formula  symmetry  system  theory  remark  result
diamond cubic Si  Fd-3m  Bi on Si's site next to Zn on Si's site, charge 0, spin 1/2, about Cs symmetry, nucleus: Si with 4 Si at 2.36 Å, 3.75 Å from the atom with the most spin, mean of 2 alike  DD-PBE0 on HSE06 geometries  probably depends on the cell's size  integrated spin magnetization in the atom's Voronoi volume 0.026 electrons
HfO2  Pca21  N on O's site next to Ta on Hf's site, charge +1, spin 1/2, on the O site with 3 Hf at a mean 2.10 Å, about C1 symmetry, nucleus: Hf with 6 O at 2.03 to 2.24 Å and 1 N at 2.26 Å, 2.26 Å from the atom with the most spin  r2SCAN on HSE06 geometries  the electron may be partly the host's own  integrated spin magnetization in the atom's Voronoi volume -0.007 electrons
hafnium zirconate  Pc  (Ta_Hf–H_i) defect complex, polar orthorhombic phase, Hf and Zr in alternate (001) planes, charge +1, spin 1/2, about C1 symmetry, nucleus: Zr with 7 O at 2.04 to 2.25 Å, 3.46 Å from the atom with the most spin  r2SCAN on HSE06 geometries  this charge is never the stable one  integrated spin magnetization in the atom's Voronoi volume 0.013 electrons
zinc-blende gallium monoarsenide  F-43m  (As_Ga–H_i) defect complex, charge 0, spin 1/2, about C3v symmetry, nucleus: Ga with 4 As at 2.45 Å, 6.08 Å from the atom with the most spin, mean of 3 alike  PBEsol on HSE06 geometries  this charge is never the stable one  integrated spin magnetization in the atom's Voronoi volume 0.004 electrons
hexagonal lanthanum sesquioxide  -  Ti_La, charge +2, spin 1/2, about Cs symmetry, nucleus: La with 7 O at 2.34 to 2.80 Å, 2.8 Å from the atom with the most spin, mean of 2 alike  hybrid DFT (HSE06)  -  integrated spin magnetization in the atom's Voronoi volume -0.004 electrons; p-projected spin magnetization within the atom's PAW sphere -0.001 electrons; N_d↑ − N_d↓ in the atom's PAW sphere -0.002 electrons
monoclinic zirconium(IV) oxide  -  (Ca_Zr–F_O) defect complex, charge 0, spin 1/2, on the O site with 3 Zr at a mean 2.09 Å, about C1 symmetry, nucleus: F with 2 Zr at 2.11 to 2.25 Å and 1 Ca at 2.23 Å, part of the defect, 2.95 Å from the atom with the most spin  r2SCAN on HSE06 geometries  this charge is never the stable one  integrated spin magnetization in the atom's Voronoi volume 0.001 electrons
α-aluminum(III) oxide  R-3c  vanadium dopant on an aluminum site, charge +1, spin 1/2, about C1 symmetry, nucleus: Al with 6 O at 1.83 to 2.00 Å, 2.83 Å from the atom with the most spin  hybrid DFT (HSE06)  -  integrated spin magnetization in the atom's Voronoi volume 0.003 electrons; l = 0 projected spin population in the atom's PAW sphere 0.001 electrons
4H-SiC  P63mc  Si on C's site next to Ti on Si's site, 4H polytype, charge +3, spin 1/2, on the quasi-cubic site of C and the quasi-cubic site of Si, about Cs symmetry, nucleus: Si with 4 C at 1.88 to 1.91 Å, 5.08 Å from the atom with the most spin, mean of 2 alike  PBEsol on HSE06 geometries  the ground state is unsure  integrated spin magnetization in the atom's Voronoi volume 0.014 electrons
diamond-cubic Ge  Fd-3m  interstitial Ti, at the measured lattice, charge +1, spin 3/2, about Td symmetry, nucleus: Ti with 10 Ge at 2.57 to 2.88 Å, part of the defect and with the most spin  r2SCAN on HSE06 geometries  -  integrated spin magnetization in the atom's Voronoi volume 1.773 electrons
zinc-blende gallium monophosphide  -  (O_P–v_Ga) defect complex, charge -1, spin 1/2, about C1 symmetry, nucleus: P with 4 Ga at 2.36 to 2.41 Å, 3.97 Å from the atom with the most spin  hybrid DFT (HSE06)  -  integrated spin magnetization in the atom's Voronoi volume 0.040 electrons; l = 0 projected spin population in the atom's PAW sphere 0.002 electrons; p-projected spin magnetization within the atom's PAW sphere 0.024 electrons
diamond (carbon)  -  Re_C, charge 0, spin 1/2, about D2d symmetry, nucleus: C with 4 C at 1.53 to 1.55 Å, 4.39 Å from the atom with the most spin, mean of 4 alike  r2SCAN on HSE06 geometries  -  integrated spin magnetization in the atom's Voronoi volume 0.001 electrons
rutile germanium(IV) oxide  P42/mnm  Mn_Ge, charge 0, spin 3/2, about D2h symmetry, nucleus: Mn with 6 O at 1.88 to 1.91 Å, part of the defect and with the most spin  r2SCAN on HSE06 geometries  -  integrated spin magnetization in the atom's Voronoi volume 2.797 electrons
alpha-quartz SiO2  P3221  N on O's site next to interstitial Na, charge -1, spin 1/2, about C1 symmetry, nucleus: Si with 4 O at 1.66 to 1.76 Å, with the most spin  r2SCAN on HSE06 geometries  this charge is never the stable one  integrated spin magnetization in the atom's Voronoi volume 0.451 electrons
zinc-blende SiGe  -  Ta_Si, an ordered alloy, charge 0, spin 1/2, about D2d symmetry, nucleus: Ge with 4 Si at 2.39 to 2.40 Å, 6.07 Å from the atom with the most spin, mean of 8 alike  PBEsol on HSE06 geometries  -  integrated spin magnetization in the atom's Voronoi volume 0.003 electrons